{"formula": "ZrTi3Pt4Si4", "sg": "Pm", "case": "neutral Zr-on-Pt antisite (Zr(Pt)) (site 2 of 4), 24-atom host supercell", "xc": "HSE", "average DOS within approximately ±0.4 eV of the Fermi level [states/eV per atom]": 0.329}
{"formula": "Au2Sn3", "sg": "R-3c", "case": "Pt substituting for Au, 1 in 12", "xc": "r²SCAN", "average DOS within approximately ±0.4 eV of the Fermi level [states/eV per atom]": 0.422}
{"formula": "La2RhBi4", "sg": "P-4m2", "case": "neutral interstitial La (La(i)), 28-atom host supercell", "xc": "r²SCAN", "average DOS within approximately ±0.4 eV of the Fermi level [states/eV per atom]": 0.540}
{"formula": "AuCu3Al2", "sg": "C2/c", "xc": "GAM", "average DOS within approximately ±0.4 eV of the Fermi level [states/eV per atom]": 0.228}
{"formula": "Fe6GaGe", "sg": "P4/mmm", "case": "Si at the Ge position (Si(Ge)), 1-in-4 replacement", "xc": "GGA-PBEsol", "average DOS within approximately ±0.4 eV of the Fermi level [states/eV per atom]": 0.676, "spin polarisation of the electronic states near the Fermi level [%]": -44.59, "total spin moment per cell [μ_B]": 53.25, "largest local magnetic moment (spin contribution) [μ_B]": 2.283}
{"formula": "Pt2Si3", "sg": "P63/mmc", "case": "Pb substituting for Pt, 1 in 12", "xc": "OFR2", "average DOS within approximately ±0.4 eV of the Fermi level [states/eV per atom]": 0.300}
{"formula": "La8Bi2AsP3Te2", "sg": "C2/m", "xc": "GGA-PBEsol", "average DOS within approximately ±0.4 eV of the Fermi level [states/eV per atom]": 0.348, "arithmetic mean of the Voigt and Reuss shear moduli [GPa]": 36.62, "modulus of elasticity (Hill average) [GPa]": 92.90, "highest Γ-point phonon frequency of the simulation cell [1/cm]": 240.1, "energy of mixing ΔE_mix (reference states: La4BiAs2Te and La4BiP2Te, both in space group P2/m) [meV atom⁻¹]": 1.053, "Voigt-Reuss-Hill Poisson ratio ν_VRH": 0.268}
{"formula": "Rh2ZnGe", "sg": "P4/mmm", "case": "Ir at the Rh position (Ir(Rh)), 1-in-16 replacement", "xc": "HSE", "average DOS within approximately ±0.4 eV of the Fermi level [states/eV per atom]": 0.295}